r²SCAN gives a pair made of a native oxygen interstitial and zirconium substituting for silicon in α-quartz SiO$_{2}$ (P3$_{2}$21) (charge -1, C1 symmetry) an O–Si bond length at the defect of 1.795 Å and a total magnetic moment (spin contribution) of 1 μB.